DFT results

BaGa2O4 (C2) / r²SCAN / calculated band gap: 3.7 eV
triuranium disilicide (P4/mbm) / r²SCAN / calculated band gap: 0.0 eV; vs observed: band gap = 0 eV (β, D5a, metallic, no gap)
NpTaO5 (C2/c) / HSE / calculated band gap: 3.3 eV
CsYP4O12 (P21/c) / HSE / calculated band gap: 7.7 eV
Na3Y3(BO3)4 (P63mc) / r²SCAN / calculated band gap: 3.7 eV
C4H22Cl3O10Pr (P-1) / r2SCAN+rVV10 (remark: 4f levels left out) / calculated band gap: 5.6 eV
Ca2YNpO6 (R3) / HSE / calculated band gap: 3.2 eV
EuMoON2 (P1) / r²SCAN / calculated band gap: 0.0 eV